Q: What does PBEsol+U+V (U and V by linear response) give for NiHgBr4 (space group R-3m) (element: Ni)?
A: The largest moment of an atom by PBEsol+U+V is 1.64 μB.